## gas-phase dissociative ionization e⁻ + MnCp(CO)(NCMe) → MnCp(CO)⁺ + MeCN + 2 e⁻, NCMe: acetonitrile
ωB97M-V//ωB97X-D3(BJ) results
remark: not checked against measurements; a ground state's spin is unsure
thermochemical reaction threshold ΔE(0 K): 6.65 eV

## the gas-phase ion-pair formation e⁻ + NbO(OH)(OiPr)2 → Nb(OH)(OiPr)2⁺ + O⁻ + e⁻
ωB97M-V//ωB97X-D3(BJ) results
remark: not checked against measurements
thermochemical reaction threshold ΔE(0 K): 11.85 eV